DFT results

CaYS2 (P63/mmc), (11-20) surface, 9.7 Å film | PBEsol | surface energy 1.08 J/m2
ZrTaW14 (Cmmm), neutral W vacancy (site 3 of 6), 32-atom cell | PBEsol | density of states within about 0.4 eV of the Fermi level 0.526 states/eV per atom
MoP₄Ta₂W (P6̄m2, #187), neutral hydrogen in an interstitial position (Hᵢ), simulation box of 32 atoms | PBEsol | density of states within about 0.4 eV of the Fermi level 0.407 states/eV per atom
yavapaiite-type GeO₈P₂Sr (C2/m, #12), substitutional gallium impurity at the germanium site (Ga_{Ge}), 1 out of 4 | HSE06 (remark: doubtful: it includes the strain energy of another functional's geometry) | substitution energy 2.13 eV